Simulation summary

[MS2] As1 C2 O1 Zr4 (R-3m) (remark: doubtful: it includes the strain energy of another functional's geometry): formation energy = -1.4 eV/atom
[TASK] Cs2PdCdBr6 (I4/mmm): hole mass (harmonic mean over directions) = 2.647 m_e, median energy of the optical transitions = 7.851 eV